| Compound | System | Theory | Remark | Result |
|---|---|---|---|---|
| otherwise clean GaSb(110) | reaction Ga(CH3)2* → GaCH3* + CH3* (decomposition of an adsorbed fragment; the group's CH3 moves to a surface Ga atom that is three or more bonds from its site, and its Ga atom bonds to a surface Sb atom that is two bonds from its site) at two bonded surface atoms (Ga-CH3 and Sb-Ga(CH3)2), 1.58 nm² cell | transition-state theory on HSE06-D3(BJ)//r2SCAN+rVV10 | r2SCAN+rVV10 missed its lab check on barriers; a lower path may exist | lg(k/s⁻¹), path start → TS, at 400 °C 5.1; lg(k/s⁻¹), path start → TS, at 550 °C 6.4; lg(k/s⁻¹), path start → TS, at 700 °C 7.4 |
| wurtzite AlN co-doped with Zn (8.33% of cation sites) and Zr (8.33% of cation sites) | (0001) film at -1% biaxial strain, one quasi-random Al40Zn4Zr4N48 cell, uniform polarization reversal through the layered hexagonal structure | r2SCAN+rVV10 | this method missed its lab check; real films switch at far lower fields | homogeneous-switching coercive field from the path's steepest slope, forward 35.2 MV/cm; intrinsic coercive field from max. dE/dP along the path, backward switching 35.5 MV/cm |